Formula	Space group	Functional	Result
La2NiLiGe4	Amm2	DFT-r2SCAN	cell length a 4.222 angstrom; cell parameter along the b axis 4.341 angstrom; unit-cell parameter c 17.40 angstrom; theoretical density 6.603 g/cm3; average distance from each atom to its closest neighbor 2.607 angstrom
1T-VSeS	-	SCAN+rVV10	volume per atom 18.4 Å3/atom